Relaxed structures from a DFT study of these cases:
- Al on Si's site with added H near the interface of SiO2 on the polar faces of 4H-SiC
- Al on Si's site near the interface of SiO2 on the polar faces of 4H-SiC

They can include metastable forms and reference structures, such as a clean host or a free molecule. Learned potentials proposed many of the starting structures, and made any amorphous part.

A periodic cell (AlC91H9O63Si119), relaxed in r2SCAN:
283
Lattice="11.0972 0 0 -0.4268 11.089 0 -0.8096 0.6209 25.9901" pbc="T T T"
C 4.059 4.631 0.501
C 4.93 1.63 0.641
C 3.171 7.622 0.626
C 7.959 1.037 0.73
C 0.97 5.297 0.722
C 6.156 6.859 0.696
C 8.274 9.024 0.695
C 10.849 0.107 0.756
C 1.884 2.377 0.752
C 10.011 3.047 0.778
C 7.03 3.885 0.772
C 9.181 6.062 0.809
C 0.181 8.285 0.797
C 5.302 9.811 0.777
C 2.316 10.555 0.751
Si 3.624 2.894 1.228
Si 2.752 5.849 1.165
Si 6.593 2.17 1.342
Si 5.736 5.125 1.289
Si 7.852 7.317 1.346
Si 4.877 8.081 1.329
Si 1.894 8.814 1.337
Si 7.031 10.317 1.264
Si 1.457 0.656 1.372
Si 0.604 3.574 1.376
Si 8.735 4.313 1.384
Si -0.227 6.581 1.429
Si 9.981 9.495 1.37
Si 4.032 11.038 1.355
Si 9.631 1.36 1.487
C 2.748 5.838 3.121
C 6.591 2.145 3.23
C 3.617 2.893 3.157
C 5.726 5.106 3.191
C 7.873 7.314 3.229
C 4.876 8.067 3.214
C 1.902 8.801 3.227
C 7.031 10.306 3.186
C 4.032 11.031 3.236
C 1.466 0.663 3.254
C 9.599 1.382 3.323
C 0.617 3.603 3.255
C 8.733 4.351 3.257
C -0.224 6.567 3.283
C 9.997 9.516 3.252
Si 5.307 3.382 3.838
Si 2.338 4.12 3.815
Si 7.436 5.589 3.85
Si 4.446 6.336 3.82
Si 1.495 7.067 3.845
Si 6.589 8.566 3.833
Si 6.168 0.423 3.856
Si 3.182 1.173 3.852
Si 0.208 1.89 3.914
Si 8.295 2.626 3.883
Si 10.443 4.838 3.885
Si 9.579 7.799 3.883
Si 3.604 9.302 3.861
Si 0.616 10.021 3.875
Si 8.723 10.745 3.892
C 5.31 3.376 5.74
C 2.341 4.12 5.729
C 7.439 5.59 5.742
C 4.451 6.339 5.726
C 1.491 7.068 5.742
C 6.587 8.56 5.735
C 6.166 0.411 5.751
C 3.181 1.167 5.757
C 0.197 1.891 5.789
C 8.293 2.624 5.764
C 10.44 4.843 5.763
C 9.581 7.801 5.767
C 3.604 9.299 5.758
C 0.617 10.024 5.771
C 8.72 10.748 5.775
Si 1.478 0.663 6.401
Si 9.575 1.388 6.383
Si 6.582 2.132 6.376
Si 3.61 2.888 6.384
Si 0.637 3.623 6.376
Si 8.725 4.353 6.366
Si 5.726 5.107 6.359
Si 2.76 5.839 6.379
Si -0.218 6.573 6.365
Si 7.861 7.322 6.363
Si 4.881 8.063 6.372
Si 1.903 8.793 6.388
Si 10.006 9.526 6.397
Si 7.011 10.272 6.396
Si 4.034 11.021 6.39
C 8.728 4.348 8.241
C 5.723 5.11 8.245
C -0.213 6.577 8.24
C 7.859 7.327 8.242
C 1.474 0.666 8.291
C 9.573 1.384 8.255
C 6.578 2.123 8.26
C 3.61 2.883 8.284
C 0.642 3.624 8.255
C 2.756 5.838 8.279
C 4.881 8.063 8.27
C 1.901 8.793 8.279
C 10.004 9.53 8.284
C 7.009 10.276 8.29
C 4.031 11.017 8.29
Si 10.039 3.097 8.846
Si 6.989 3.856 8.837
Si 9.165 6.101 8.814
Si 7.87 0.914 8.921
Si 4.878 1.649 8.94
Si 1.906 2.397 8.925
Si 4.03 4.606 8.92
Si 1.05 5.342 8.91
Si 6.157 6.831 8.895
Si 3.182 7.563 8.921
Si 0.191 8.296 8.902
Si 8.289 9.044 8.912
Si 5.305 9.782 8.933
Si 2.326 10.519 8.918
Si -0.669 11.26 8.911
C 10.055 3.081 10.705
C 6.98 3.85 10.689
C 9.174 6.093 10.658
C 7.873 0.918 10.83
C 1.904 2.404 10.832
C 4.034 4.609 10.829
C 1.048 5.338 10.822
C 6.162 6.833 10.801
C 3.183 7.567 10.825
C 0.18 8.289 10.794
C 8.284 9.036 10.816
C 5.302 9.786 10.842
C 2.318 10.521 10.808
C -0.675 11.265 10.804
C 4.874 1.651 10.87
Si 8.735 4.334 11.1
Si 7.905 7.266 11.349
Si 1.464 0.671 11.416
Si 5.766 5.095 11.398
Si -0.261 6.553 11.403
Si 1.88 8.796 11.423
Si 10.001 9.536 11.409
Si 9.583 1.416 11.459
Si 6.6 2.167 11.451
Si 3.595 2.901 11.505
Si 0.602 3.615 11.459
Si 2.757 5.843 11.462
Si 4.887 8.07 11.493
Si 7.007 10.279 11.482
Si 4.011 11 11.486
C 8.757 4.28 12.823
C 7.982 7.12 13.246
C 1.462 0.676 13.275
C 5.807 5.098 13.282
C -0.311 6.528 13.309
C 1.824 8.798 13.299
C 9.982 9.556 13.28
C 9.593 1.442 13.441
C 6.603 2.216 13.384
C 0.565 3.62 13.415
C 2.761 5.851 13.368
H 6.958 7.47 13.377
C 4.814 8.057 13.414
C 7.011 10.391 13.355
C 4 10.991 13.409
C 3.572 2.924 13.471
Si 7.655 5.341 13.804
Si 8.366 2.842 13.889
Si 10.195 4.771 13.858
Si 4.523 6.313 13.938
Si 1.397 7.066 13.906
Si 9.587 7.823 13.887
Si 0.582 10.05 13.9
Si 6.149 0.496 13.959
Si 3.147 1.151 13.973
Si 0.221 1.875 14.004
Si 5.33 3.435 13.97
Si 3.486 9.221 14.027
Si 8.714 10.788 13.961
Si 2.236 4.194 14.054
Al 6.374 8.839 14.323
C 8.727 4.361 15.155
H 1.246 7.141 15.355
O 9.558 7.956 15.511
O 0.654 10.217 15.547
O 6.046 0.449 15.586
O 2.948 1.027 15.606
O 5.503 3.638 15.603
O 4.779 6.175 15.568
O 8.768 10.534 15.595
O 0.426 1.668 15.667
O 1.988 4.484 15.673
O 3.306 8.962 15.659
O 7.045 8.568 15.876
Si 1.522 0.548 16.238
H 8.698 4.409 16.24
Si 8.559 9.036 16.226
Si 5.179 4.924 16.534
Si 6.213 0.796 17.147
H 10.393 1.769 17.089
Si 2.395 5.139 17.109
O 2.451 6.756 17.105
Si 3.078 8.257 17.123
O 7.446 1.826 17.309
O 3.875 4.573 17.424
O 4.879 1.517 17.734
O 6.274 5.286 17.661
O 4.554 8.213 17.773
O 8.932 9.011 17.78
O 1.218 11.504 17.838
O 6.069 10.467 17.883
O 10.011 1.552 17.952
O 2.084 9.104 18.081
O 1.495 4.591 18.337
Si 8.604 2.179 18.385
O 8.726 3.801 18.525
Si 5.602 9.096 18.619
O 8.975 6.507 18.712
Si 8.446 8.024 18.963
O 6.832 8.122 19
Si 1.478 10.329 18.954
Si 4.554 2.24 19.154
O 2.988 2.611 19.299
Si 5.884 5.063 19.26
O 5.478 3.513 19.446
Si 8.709 5.104 19.491
Si 1.877 3.715 19.664
H 4.84 5.974 19.721
O 0.072 10.025 19.68
O 8.158 1.472 19.774
O 4.875 9.551 19.979
O 7.231 5.264 20.137
O 0.521 3.011 20.205
O 2.521 10.672 20.167
O 4.985 1.163 20.271
O 9.056 8.585 20.34
O 9.801 4.89 20.656
Si 4.076 10.766 20.66
Si -0.999 9.709 20.849
O 2.429 4.67 20.883
Si 8.666 1.185 21.277
Si -0.521 3.62 21.303
O 9.255 11.009 21.318
O 9.513 2.497 21.732
O 1.049 6.719 21.759
O -0.219 9.056 22.112
O 7.348 0.946 22.21
Si 1.648 5.267 22.18
O 4.526 10.676 22.215
O 0.408 4.236 22.504
Si 0.193 7.652 22.77
Si 5.624 11.529 23.065
O 9.963 6.806 23.204
O 2.533 5.526 23.51
O 5.219 1.572 23.832
O 8.832 4.461 24.094
O 1.14 7.911 24.064
O 4.097 3.7 24.218
O 9.766 2.031 24.313
O 5.083 5.986 24.311
O 3.936 8.178 24.267
O 6.676 8.245 24.275
O 2.388 10.112 24.33
O 8.708 10.374 24.328
O 6.161 10.653 24.3
O -0.001 11.236 24.328
O 2.619 1.58 24.362
Si 9.589 5.878 24.468
Si 3.678 5.178 24.606
Si 4.071 2.204 24.747
Si 5.322 7.51 24.818
Si 2.443 8.558 24.769
Si 7.315 9.669 24.831
Si 1.498 11.315 24.899
Si 9.632 11.624 24.882
Si 8.797 3.122 25.04
O 7.445 2.139 25.32
O -0.096 5.66 25.282
O 8.546 6.763 25.351
H 0.993 3.009 25.647
H 6.252 4.494 25.667
H -0.647 8.859 25.691
H 4.46 10.442 25.674

A periodic cell (AlC91H9O63Si119), relaxed in r2SCAN:
283
Lattice="11.0972 0 0 -0.4268 11.089 0 -0.8096 0.6209 25.9901" pbc="T T T"
C 4.057 4.628 0.499
C 4.931 1.627 0.641
C 3.169 7.617 0.625
C 7.958 1.034 0.733
C 0.969 5.294 0.724
C 6.155 6.854 0.696
C 8.271 9.021 0.694
C 10.848 0.104 0.758
C 1.883 2.375 0.754
C 10.01 3.044 0.781
C 7.03 3.882 0.774
C 9.18 6.059 0.81
C 0.179 8.281 0.799
C 5.303 9.807 0.777
C 2.316 10.552 0.753
Si 3.624 2.891 1.227
Si 2.751 5.845 1.167
Si 6.594 2.167 1.344
Si 5.735 5.122 1.289
Si 7.851 7.314 1.346
Si 4.876 8.076 1.329
Si 1.893 8.81 1.337
Si 7.031 10.313 1.268
Si 1.456 0.653 1.372
Si 0.602 3.571 1.379
Si 8.735 4.31 1.387
Si -0.229 6.577 1.431
Si 9.979 9.492 1.37
Si 4.033 11.034 1.354
Si 9.63 1.357 1.49
C 2.748 5.833 3.126
C 6.593 2.143 3.233
C 3.618 2.89 3.158
C 5.727 5.102 3.192
C 7.873 7.309 3.231
C 4.877 8.062 3.215
C 1.902 8.795 3.226
C 7.032 10.303 3.192
C 4.034 11.027 3.235
C 1.465 0.66 3.253
C 9.598 1.381 3.327
C 0.614 3.6 3.259
C 8.732 4.347 3.263
C -0.226 6.561 3.286
C 9.995 9.512 3.254
Si 3.183 1.168 3.847
Si 5.308 3.378 3.84
Si 2.335 4.115 3.819
Si 4.448 6.33 3.823
Si 1.492 7.062 3.848
Si 6.591 8.56 3.837
Si 6.169 0.422 3.859
Si 0.207 1.887 3.916
Si 8.296 2.624 3.891
Si 10.441 4.834 3.893
Si 7.436 5.585 3.856
Si 9.578 7.794 3.885
Si 3.604 9.297 3.858
Si 0.616 10.017 3.87
Si 8.724 10.745 3.897
C 3.183 1.162 5.748
C 5.311 3.372 5.743
C 2.334 4.112 5.735
C 4.454 6.329 5.731
C 1.485 7.061 5.747
C 6.592 8.553 5.74
C 6.169 0.414 5.756
C 0.198 1.887 5.793
C 8.295 2.625 5.777
C 10.437 4.838 5.776
C 7.441 5.585 5.753
C 9.581 7.796 5.769
C 3.605 9.293 5.753
C 0.619 10.019 5.763
C 8.723 10.751 5.781
Si 1.481 0.656 6.39
Si 9.579 1.393 6.397
Si 6.584 2.137 6.388
Si 3.61 2.88 6.377
Si 0.629 3.615 6.391
Si 8.724 4.352 6.387
Si 5.732 5.097 6.373
Si 2.757 5.832 6.375
Si -0.227 6.567 6.38
Si 7.868 7.313 6.377
Si 4.883 8.057 6.368
Si 1.903 8.788 6.381
Si 10.009 9.522 6.391
Si 7.013 10.27 6.393
Si 4.035 11.017 6.384
C 1.481 0.656 8.275
C 9.579 1.396 8.279
C 6.584 2.135 8.282
C 3.612 2.873 8.272
C 0.627 3.613 8.281
C 8.727 4.349 8.271
C 5.734 5.095 8.268
C 2.753 5.83 8.267
C -0.231 6.566 8.265
C 7.869 7.314 8.262
C 4.882 8.057 8.258
C 1.9 8.786 8.269
C 10.01 9.525 8.271
C 7.011 10.274 8.278
C 4.035 11.013 8.28
Si 7.871 0.908 8.916
Si 4.882 1.644 8.936
Si 1.912 2.382 8.908
Si 10.014 3.118 8.904
Si 7.017 3.859 8.896
Si 4.025 4.596 8.904
Si 1.049 5.338 8.907
Si 9.152 6.078 8.886
Si 6.157 6.83 8.895
Si 3.182 7.556 8.906
Si 0.192 8.288 8.898
Si 8.295 9.045 8.899
Si 5.307 9.775 8.922
Si 2.332 10.51 8.905
Si -0.659 11.252 8.894
C 7.877 0.915 10.811
C 1.92 2.381 10.804
C 10.02 3.111 10.814
C 7.021 3.859 10.792
C 4.019 4.595 10.798
C 1.046 5.329 10.809
C 9.147 6.07 10.771
C 6.152 6.836 10.778
C 3.178 7.557 10.8
C 0.185 8.276 10.788
C 8.293 9.054 10.777
C 5.305 9.778 10.821
C 2.328 10.507 10.791
C -0.654 11.251 10.774
C 4.883 1.643 10.867
Si 1.479 0.652 11.398
Si 9.597 1.373 11.425
Si 0.643 3.596 11.424
Si 8.732 4.349 11.379
Si 5.73 5.109 11.371
Si 2.753 5.838 11.436
Si -0.252 6.548 11.409
Si 7.865 7.33 11.392
Si 1.89 8.785 11.413
Si 10.007 9.525 11.389
Si 6.607 2.143 11.455
Si 3.605 2.89 11.49
Si 4.877 8.059 11.478
Si 7.012 10.277 11.46
Si 4.02 10.983 11.477
C 5.71 5.116 13.212
C 7.907 7.323 13.218
C 1.485 0.655 13.252
C 9.634 1.366 13.347
C 0.645 3.57 13.328
C 8.644 4.399 13.29
C 2.739 5.842 13.336
C -0.267 6.52 13.329
C 1.85 8.793 13.284
C 10.012 9.523 13.251
C 7.019 10.36 13.314
C 6.607 2.164 13.396
C 4.809 8.042 13.368
C 4.007 10.97 13.393
C 3.604 2.908 13.46
Si 10.445 4.767 13.835
Si 7.368 5.703 13.809
Si 8.371 2.6 13.863
Si 4.467 6.327 13.893
Si 1.43 7.08 13.905
Si 9.561 7.795 13.854
Si 0.6 10.028 13.881
Si 8.72 10.722 13.911
Si 6.154 0.408 13.96
Si 3.167 1.131 13.959
Si 0.242 1.842 13.968
Si 5.358 3.44 13.951
Si 2.281 4.178 14.024
Si 3.528 9.202 14.017
Al 6.596 8.567 14.065
C 9.184 3.919 14.89
H 7.33 5.746 15.285
H 1.285 7.147 15.353
O 4.698 6.159 15.524
O 9.544 7.933 15.482
O 0.665 10.204 15.526
O 8.785 10.521 15.547
O 6.032 0.448 15.576
O 2.952 1.023 15.59
O 0.429 1.653 15.628
O 5.579 3.666 15.57
O 1.961 4.48 15.633
H 8.621 4.462 15.642
O 3.303 8.939 15.643
O 7.016 8.588 15.776
Si 1.526 0.535 16.215
Si 8.515 9.02 16.171
Si 5.18 4.943 16.494
Si 6.217 0.775 17.131
H 10.393 1.764 17.061
Si 2.398 5.118 17.079
O 2.452 6.735 17.106
Si 3.081 8.241 17.106
O 7.455 1.805 17.278
O 3.875 4.527 17.36
O 6.247 5.325 17.638
O 4.886 1.505 17.719
O 8.895 9.01 17.729
O 4.549 8.197 17.77
O 1.219 11.498 17.815
O 10.02 1.558 17.93
O 6.076 10.453 17.876
O 2.082 9.094 18.058
Si 8.608 2.185 18.35
O 1.503 4.562 18.308
O 8.72 3.812 18.442
Si 5.604 9.081 18.603
O 8.983 6.506 18.666
Si 8.443 8.02 18.919
Si 1.486 10.322 18.932
O 6.828 8.101 18.985
Si 4.567 2.235 19.135
Si 5.883 5.067 19.237
O 3.003 2.605 19.293
O 5.491 3.511 19.407
Si 8.714 5.099 19.434
Si 1.884 3.704 19.646
H 4.834 5.959 19.723
O 0.083 10.025 19.666
O 8.165 1.505 19.754
O 4.886 9.544 19.968
O 7.242 5.259 20.095
O 2.535 10.671 20.138
O 0.533 2.993 20.191
O 5.002 1.162 20.256
O 9.066 8.579 20.293
O 9.804 4.864 20.598
Si 4.088 10.763 20.64
Si -1.002 9.703 20.82
O 2.423 4.673 20.861
Si 8.665 1.188 21.255
Si -0.518 3.611 21.275
O 9.243 11.001 21.282
O 9.524 2.487 21.726
O 1.049 6.723 21.75
O -0.236 9.051 22.095
O 7.349 0.947 22.191
Si 1.645 5.267 22.161
O 4.526 10.678 22.2
O 0.399 4.241 22.478
Si 0.188 7.653 22.759
Si 5.626 11.529 23.05
O 9.963 6.8 23.202
O 2.53 5.516 23.497
O 5.221 1.569 23.825
O 8.832 4.459 24.098
O 1.136 7.916 24.054
O 4.099 3.696 24.218
O 9.764 2.029 24.315
O 5.079 5.983 24.308
O 3.933 8.174 24.267
O 6.674 8.242 24.277
O 2.389 10.111 24.332
O 8.709 10.37 24.329
O 6.165 10.652 24.286
O -0.001 11.234 24.33
O 2.621 1.577 24.363
Si 9.59 5.876 24.468
Si 3.673 5.174 24.599
Si 4.075 2.2 24.744
Si 5.319 7.506 24.817
Si 2.439 8.556 24.765
Si 7.313 9.669 24.828
Si 1.499 11.313 24.899
Si 9.631 11.622 24.882
Si 8.796 3.119 25.042
O 7.444 2.136 25.323
O -0.094 5.659 25.283
O 8.547 6.76 25.352
H 0.991 3.009 25.649
H 6.253 4.491 25.67
H -0.651 8.853 25.694
H 4.465 10.438 25.674

A periodic cell (AlC91H9O63Si119), relaxed in r2SCAN:
283
Lattice="11.0972 0 0 -0.4268 11.089 0 -0.8096 0.6209 25.9901" pbc="T T T"
C 4.06 4.631 0.501
C 4.931 1.63 0.641
C 3.171 7.622 0.625
C 7.959 1.038 0.73
C 0.971 5.298 0.722
C 6.157 6.859 0.696
C 8.275 9.024 0.696
C 10.85 0.108 0.757
C 1.885 2.378 0.753
C 10.012 3.048 0.778
C 7.031 3.886 0.772
C 9.182 6.063 0.81
C 0.182 8.285 0.797
C 5.303 9.812 0.777
C 2.317 10.556 0.752
Si 3.625 2.894 1.228
Si 2.753 5.85 1.165
Si 6.594 2.171 1.342
Si 5.737 5.126 1.289
Si 7.852 7.318 1.346
Si 4.877 8.081 1.329
Si 1.895 8.814 1.338
Si 7.032 10.317 1.264
Si 1.458 0.657 1.373
Si 0.604 3.575 1.376
Si 8.736 4.313 1.384
Si -0.226 6.581 1.429
Si 9.982 9.495 1.371
Si 4.032 11.038 1.356
Si 9.632 1.361 1.487
C 2.75 5.839 3.122
C 6.592 2.147 3.23
C 3.619 2.894 3.158
C 5.727 5.108 3.191
C 7.874 7.315 3.23
C 4.877 8.068 3.214
C 1.904 8.801 3.228
C 7.032 10.307 3.187
C 4.033 11.031 3.236
C 1.467 0.663 3.254
C 9.601 1.383 3.323
C 0.618 3.604 3.256
C 8.734 4.352 3.257
C -0.222 6.568 3.283
C 9.999 9.517 3.253
Si 5.308 3.383 3.838
Si 2.34 4.122 3.816
Si 7.437 5.59 3.85
Si 4.447 6.337 3.82
Si 1.496 7.068 3.846
Si 6.59 8.567 3.834
Si 6.169 0.424 3.856
Si 3.183 1.174 3.852
Si 0.209 1.891 3.913
Si 8.297 2.628 3.883
Si 10.444 4.839 3.885
Si 9.58 7.8 3.884
Si 3.605 9.302 3.862
Si 0.618 10.021 3.876
Si 8.724 10.746 3.893
C 5.311 3.378 5.74
C 2.342 4.122 5.731
C 7.44 5.592 5.743
C 4.453 6.34 5.727
C 1.492 7.069 5.744
C 6.588 8.562 5.736
C 6.168 0.413 5.751
C 3.183 1.168 5.757
C 0.2 1.892 5.788
C 8.295 2.627 5.764
C 10.441 4.845 5.764
C 9.582 7.803 5.767
C 3.606 9.299 5.759
C 0.62 10.024 5.772
C 8.722 10.75 5.774
Si 1.48 0.664 6.4
Si 9.578 1.391 6.381
Si 6.583 2.135 6.374
Si 3.611 2.889 6.383
Si 0.638 3.624 6.376
Si 8.726 4.356 6.368
Si 5.728 5.109 6.361
Si 2.762 5.842 6.381
Si -0.218 6.574 6.367
Si 7.862 7.323 6.364
Si 4.883 8.064 6.373
Si 1.906 8.793 6.39
Si 10.007 9.527 6.397
Si 7.013 10.274 6.395
Si 4.036 11.022 6.39
C 8.728 4.353 8.244
C 5.725 5.113 8.247
C -0.214 6.578 8.242
C 7.86 7.329 8.242
C 1.477 0.667 8.29
C 9.576 1.389 8.252
C 6.578 2.126 8.257
C 3.611 2.883 8.284
C 0.643 3.625 8.254
C 2.759 5.842 8.284
C 4.886 8.063 8.275
C 1.906 8.792 8.285
C 10.007 9.532 8.282
C 7.012 10.279 8.289
C 4.033 11.017 8.291
Si 10.038 3.103 8.848
Si 6.99 3.857 8.838
Si 9.162 6.107 8.826
Si 7.873 0.92 8.914
Si 4.88 1.65 8.94
Si 1.907 2.398 8.924
Si 4.032 4.605 8.919
Si 1.049 5.343 8.908
Si 6.164 6.831 8.9
Si 3.19 7.565 8.928
Si 0.192 8.296 8.901
Si 8.293 9.043 8.912
Si 5.31 9.784 8.93
Si 2.328 10.52 8.919
Si -0.668 11.263 8.908
C 10.05 3.092 10.708
C 6.979 3.849 10.688
C 9.164 6.108 10.669
C 7.877 0.931 10.816
C 1.903 2.405 10.831
C 4.034 4.605 10.826
C 1.048 5.338 10.815
C 6.168 6.832 10.81
C 0.183 8.288 10.79
C 8.288 9.042 10.807
C 5.312 9.79 10.846
C 2.319 10.52 10.808
C -0.674 11.271 10.8
C 4.875 1.647 10.871
C 3.199 7.57 10.853
Si 8.73 4.347 11.107
Si 1.462 0.672 11.415
Si 5.766 5.088 11.398
Si -0.262 6.551 11.401
Si 7.899 7.287 11.412
Si 1.876 8.798 11.423
Si 10.002 9.54 11.403
Si 9.583 1.426 11.456
Si 6.602 2.164 11.454
Si 3.594 2.896 11.504
Si 0.599 3.617 11.458
Si 2.755 5.831 11.455
Si 4.92 8.074 11.472
Si 7.028 10.297 11.463
Si 4.011 10.998 11.488
C 8.732 4.311 12.829
C 1.461 0.673 13.274
C 5.801 5.076 13.277
C -0.276 6.512 13.303
C 7.969 7.193 13.277
C 1.803 8.791 13.294
C 9.986 9.554 13.267
C 7.029 10.368 13.324
C 9.587 1.457 13.435
C 6.603 2.183 13.384
C 0.553 3.614 13.413
C 2.745 5.821 13.356
C 3.996 10.973 13.411
C 3.571 2.914 13.47
C 4.747 8.013 13.457
Si 7.643 5.42 13.805
Si 8.349 2.865 13.89
Si 10.185 4.777 13.857
Si 4.481 6.218 13.928
Si 1.404 7.05 13.905
Si 9.617 7.794 13.867
Si 0.566 10.05 13.896
Si 8.724 10.798 13.947
Si 6.162 0.437 13.97
Si 3.146 1.145 13.972
Si 0.215 1.873 14.001
Si 5.338 3.405 13.968
Al 6.87 8.571 14.041
Si 3.419 9.249 14.037
Si 2.221 4.172 14.053
H 5.209 8.244 14.442
C 8.714 4.39 15.156
H 1.272 7.127 15.354
O 9.625 7.97 15.497
O 0.657 10.217 15.543
O 6.039 0.465 15.587
O 2.948 1.024 15.605
O 5.502 3.616 15.601
O 4.755 6.143 15.556
O 8.797 10.545 15.58
O 0.426 1.667 15.664
O 1.983 4.477 15.671
O 3.281 8.957 15.659
O 7.098 8.569 15.772
Si 1.52 0.547 16.235
H 8.696 4.435 16.242
Si 8.59 9.034 16.198
Si 5.174 4.899 16.532
Si 6.217 0.791 17.144
H 10.388 1.759 17.086
Si 2.391 5.127 17.11
O 2.451 6.745 17.112
Si 3.068 8.25 17.127
O 7.448 1.824 17.311
O 3.87 4.553 17.422
O 4.883 1.507 17.743
O 6.266 5.277 17.653
O 4.552 8.213 17.757
O 8.931 9.007 17.761
O 1.22 11.5 17.836
O 6.08 10.46 17.874
O 10.014 1.55 17.954
O 2.076 9.095 18.085
O 1.492 4.579 18.338
Si 8.606 2.177 18.385
O 8.729 3.799 18.524
Si 5.605 9.093 18.604
O 8.98 6.505 18.706
Si 8.446 8.022 18.945
O 6.83 8.112 18.978
Si 1.477 10.326 18.955
Si 4.556 2.234 19.159
O 2.989 2.603 19.305
Si 5.884 5.06 19.256
O 5.476 3.51 19.449
Si 8.711 5.104 19.487
Si 1.876 3.707 19.666
H 4.839 5.972 19.714
O 0.07 10.029 19.68
O 8.159 1.472 19.775
O 4.877 9.546 19.965
O 7.232 5.265 20.129
O 0.52 3.005 20.209
O 2.524 10.666 20.165
O 4.986 1.16 20.28
O 9.049 8.591 20.323
O 9.8 4.888 20.655
Si 4.081 10.758 20.657
Si -1.005 9.708 20.843
O 2.427 4.665 20.883
Si 8.664 1.184 21.278
Si -0.523 3.618 21.303
O 9.253 11.007 21.319
O 9.511 2.496 21.735
O 1.05 6.716 21.759
O -0.226 9.05 22.105
O 7.347 0.944 22.21
Si 1.647 5.263 22.18
O 4.533 10.66 22.211
O 0.406 4.235 22.505
Si 0.192 7.65 22.767
Si 5.623 11.523 23.063
O 9.963 6.804 23.204
O 2.533 5.522 23.511
O 5.212 1.564 23.826
O 8.832 4.461 24.096
O 1.14 7.915 24.06
O 4.104 3.699 24.219
O 9.765 2.031 24.315
O 5.083 5.987 24.31
O 3.936 8.179 24.267
O 6.677 8.245 24.276
O 2.389 10.114 24.331
O 8.709 10.373 24.329
O 6.162 10.653 24.302
O -0.001 11.235 24.329
O 2.616 1.583 24.364
Si 9.59 5.878 24.468
Si 3.679 5.176 24.605
Si 4.071 2.203 24.746
Si 5.322 7.511 24.818
Si 2.443 8.56 24.767
Si 7.316 9.669 24.832
Si 1.498 11.316 24.899
Si 9.632 11.624 24.882
Si 8.797 3.122 25.04
O 7.443 2.141 25.32
O -0.094 5.661 25.282
O 8.548 6.764 25.351
H 0.994 3.009 25.648
H 6.252 4.495 25.668
H -0.646 8.859 25.692
H 4.461 10.443 25.675
